DFT (r2SCAN) predicts that Ta12Re4CuS4 (P-42m) has a formation energy of -0.47 eV per atom.